Computed values

[r2SCAN+rVV10] La4RuBi2 (space group I4/mmm): electrons per atom (filled shells, La 5d) = 2.1, band centre from the Fermi level (filled shells, La 5d) = -2.21 eV, electrons per atom (filled shells, La 4f) = 0.2, band centre from the Fermi level (filled shells, La 4f) = -1.89 eV, electrons per atom (filled shells, Ru 4d) = 7.2, band centre from the Fermi level (filled shells, Ru 4d) = -2.87 eV
[r2SCAN] La3Ir2In3 (space group C2/m, #12): calculated band gap with spin-orbit coupling = 0.00 eV
[r2SCAN] BiSc4N2S (space group P-6m2, #187): wavelength (dip in reflectance) = 440 nm, reflectance (dip in reflectance) = 33 %
[r2SCAN+rVV10] Ba4SbS2 (space group Cmcm, #63): electrons per atom (filled shells, Ba 5p) = 6.0, band centre from the Fermi level (filled shells, Ba 5p) = -14.30 eV, electrons per atom (filled shells, Sb 5s) = 1.8, band centre from the Fermi level (filled shells, Sb 5s) = -8.58 eV, electrons per atom (filled shells, Sb 5p) = 4.9, band centre from the Fermi level (filled shells, Sb 5p) = -1.79 eV